* NaSbTe2 (R-3m), temperature: 300, carriers: holes, doping: 19: DFT-r2SCAN holes' deformation potential 2.2 eV, electronic permittivity, as AMSET was given it 14.1
* Bi2S3 (R-3m): r2SCAN+rVV10 lowest optical vibration at Γ 41 cm⁻¹, highest vibration at Γ, with the longitudinal shift 269 cm⁻¹, mean frequency of the polar vibrations 107 cm⁻¹